{"formula": "Br5 Cl1 Ga2", "sg": "Pm", "xc": "G0W0+BSE", "E_B of the lowest-lying direct exciton [eV]": 1.750, "lowest bright exciton energy [eV]": 5.070, "refractive index at 589 nm including excitonic effects": 1.749}
{"formula": "Sr2Ga2Se5", "sg": "Ima2", "xc": "r²SCAN", "conduction-band effective mass [mₑ]": 0.32}
{"formula": "Ag2 In1 O4", "sg": "I4₁/a", "xc": "PBEsol", "mean atomic volume [Å3/atom]": 12}
{"formula": "Cd2 Eu1 Sb2", "sg": "P3̄m1", "xc": "HSE06", "largest local magnetic moment (spin contribution) [Bohr magnetons]": 6.727}
{"formula": "Cu1 Ta1", "sg": "Pm3̄m", "xc": "optB88-vdW", "mean atomic volume [Å3/atom]": 15}
{"formula": "BaMn2Si2", "sg": "I4/mmm", "xc": "HSE12", "remark": "doubtful: it relaxed to a cell whose proportions differ from the given one's by over 8%", "theoretical band gap [eV]": 0.0}
{"formula": "C32H30O8S2", "sg": "P-1", "case": "at 1 GPa", "xc": "r²SCAN+D3(BJ)", "remark": "doubtful", "harmonic mean of the directional hole effective masses [mₑ]": 5.540}
{"formula": "Al3 Co4 Ge1", "sg": "Pmmm", "case": "-3% uniaxial strain along [001]", "xc": "PBEsol", "mean atomic volume [Å3/atom]": 11}